GaRu2Hf (P4/mmm, No. 123) by mBEEF → density of states within about 0.2 eV of the Fermi level 0.489 states/eV per atom, mean Fermi velocity 4.903 10⁵ m/s
MgSc2O4 (R3m, No. 160) by rigid-ion Morse (force field) → bulk modulus 162 GPa
YSH (P6_3/mmc, No. 194), +2% biaxial strain parallel to (11-20) by GGA-PBEsol → energy relative to the unstrained cell 7.579 meV/atom, mean in-plane stress, positive in tension 4.016 GPa
AuLaS2 (Pmma, No. 51) by HISS → bulk modulus 54 GPa